Calculated properties

VAsCl, atomically thin sheet
functional: PBEsol
calculated bandgap energy: 0.00 eV